Simulation summary

[HSE06-D3//r2SCAN+rVV10] SiH3(NMe2) adsorbed on fluorinated hexagonal La2O3(0001), with 15.0 F per nm², coverage 0.83 per nm², intact (remark: not checked against measurements; one of several forms of this termination; the surface is metastable, as it has a lower form): adsorbate binding energy Eb (more negative = stronger binding) = -1.08 eV